Computed values

The (110) surface of MgY2S3 [I4/mmm] (10.7 Å film) was studied in PBEsol, where its surface energy equals 0.7 J m-2.